First-principles data

crystal & space group & system & functional & result \\
\hline
HfZr3O8 & P-4m2 & -2.4% biaxial strain in the (001) plane & PBEsol+SOC & directionally averaged hole effective mass (harmonic mean) 1.129 m0 \\
AlIn₂Sb₃ & P3m1 & uniaxially strained by -1% along [112̄0] & PBE0 & calculated band gap Eg 1.72 eV \\
MnCo2Ni & Pmma & +1% uniaxial strain along [010] & PET-OMat-S (machine-learned potential) & volume 11.0 A^3/atom \\
AlInYN₃ & P4mm & - & WC & volume 12.2 A^3/atom \\